{"compound": "MnP-type iron arsenide", "system": "+2.4% (010) biaxial strain, out-of-plane dimension fixed", "method": "MACE-MPA-0 (machine-learned potential)", "strain energy per atom [meV/atom]": 10.97, "mean in-plane stress (negative in compression) [GPa]": 5.234}